DFT results

r²SCAN gives ZrPt₂Al₄ in Pnma, #62 a worst-axis ρ_0λ of 60.8 ×10⁻¹⁶ Ω m².